DFT results

| Formula | Space group | Case | Theory | εs |
|---|---|---|---|---|
| Ba4Y3LuO10 | Cm | - | r²SCAN | 17.0 |
| AcSBr | P4/nmm | +2.4% uniaxial strain along [001], other dimensions held | r²SCAN | 12.9 |